a Sc2HfNiCu2Al3(010) slab in Amm2, orthorhombic (17.9 Å film) was studied in r2SCAN+rVV10, where its computed band gap equals 0.00 eV.
Cs2Ag2CrTe4 in C2/m, monoclinic was studied in r2SCAN+rVV10, where its computed band gap equals 0.00 eV.
Pb2AuI7 in P-1, triclinic was studied in hybrid DFT (HSE06), where its computed band gap equals 1.76 eV.
Within DFT (r2SCAN), an InGa3AsSb3(11-20) slab in R3m, rhombohedral (6.5 Å film) is found to have a computed band gap of 0.41 eV.
Au4Ag4GaSn in C2, monoclinic was studied in hybrid DFT (HSE06), where its computed band gap equals 0.00 eV.
a Zr2Co2Al(100) slab in Immm, orthorhombic (8.0 Å film) was studied in HSE12s, where its computed band gap equals 0.00 eV.
Within HSE12s+SOC, ZrNb2C3 in Immm, orthorhombic is found to have a computed band gap of 0.00 eV.
TaV3Ga2C2 in P3m1, trigonal was studied in hybrid DFT (HSE06), where its computed band gap equals 0.00 eV.
an InSnBi(100) slab in I4mm, tetragonal (3.6 Å film) was studied in hybrid DFT (HSE06), where its computed band gap equals 0.00 eV.
an Ag3AuS2(010) slab in Ibam, orthorhombic (6.3 Å film) was studied in DFT (PBEsol), where its computed band gap equals 1.68 eV.
a Pb3SnS4(10-10) slab in R-3m, rhombohedral (3.6 Å film) was studied in hybrid DFT (HSE06), where its computed band gap equals 1.29 eV.
Within hybrid DFT (HSE06), Pt2PdSi4 in R-3m, rhombohedral is found to have a computed band gap of 0.00 eV.
Within hybrid DFT (HSE06), the (110) surface of Ta2WAl in P4/mmm (7.0 Å film) is found to have a computed band gap of 0.00 eV.
Within HSE12s, Hf3TiBr10I2 in Cm, monoclinic is found to have a computed band gap of 0.86 eV.
Within hybrid DFT (HSE06), the (100) surface of NaBH3 in P-1 (14.3 Å film) (remark: doubtful: a missing or small moment may come from starting with too little spin, or none) is found to have a computed band gap of 0.00 eV.
Within HSE06+D3, WMoSTeSe2 in Cm, monoclinic is found to have a computed band gap of 1.41 eV.
Within DFT (PBEsol), a Sc2HfGa(110) slab in P4/mmm, tetragonal (9.0 Å film) is found to have a computed band gap of 0.00 eV.
Within r2SCANh, Mg4HgSeTe4 in I-4, tetragonal is found to have a computed band gap of 2.66 eV.
Within DFT (LDA), a slab cut parallel to the (0001) plane of Ca2Mg4Zn (about 15 Å thick (on the ordered crystal's own axes), with Li for the outermost Mg) is found to have a computed band gap of 0.00 eV.
A 2D form of Hf2ZrV2Se10 in C2/m, monoclinic (1 layer) was studied in HSE06+D3(BJ), where its computed band gap equals 0.00 eV.
Within HSEsol, a slab cut parallel to the (110) plane of LaCN2F (about 13 Å thick (on the ordered crystal's own axes), with H for the outermost F) is found to have a computed band gap of 3.87 eV.
PtNi4 in I4/m was studied in PBEsol+DMFT, where its computed band gap equals 0.00 eV.
Within hybrid DFT (HSE06), a slab cut parallel to the (100) plane of Fe2CoPdNi2 (about 11 Å thick (on the ordered crystal's own axes)) is found to have a computed band gap of 0.00 eV.
A 2D form of AgCrO3F in C2/m, monoclinic (2 layers) was studied in HSEsol, where its computed band gap equals 3.29 eV.
a Ni6Zn8Ga(0001) slab in R-3, rhombohedral (9.7 Å film) was studied in HSE12s, where its computed band gap equals 0.00 eV.
Within PBEsol+DMFT, Cu2FeGe3 in Cmmm, orthorhombic is found to have a computed band gap of 0.00 eV.
Within WC, the (110) surface of AgCu2Zn3 in P4/mmm (8.0 Å film) is found to have a computed band gap of 0.00 eV.
V12MoWMn2 in I4/mmm was studied in rMS-RPBEl, where its computed band gap equals 0.00 eV.
Within HISS, an In5GaP6(100) slab in C2, monoclinic (18.5 Å film) is found to have a computed band gap of 2.11 eV.
Within hybrid DFT (HSE06), a LaBi2Sb2(110) slab in Cmcm, orthorhombic (8.8 Å film) is found to have a computed band gap of 0.00 eV.
Within DFT (r2SCAN), the (11-20) surface of YAuSi in P-6m2 (8.5 Å film) is found to have a computed band gap of 0.00 eV.
a ZrPdAg(11-20) slab in P63/mmc, hexagonal (4.7 Å film) was studied in hybrid DFT (HSE06), where its computed band gap equals 0.00 eV.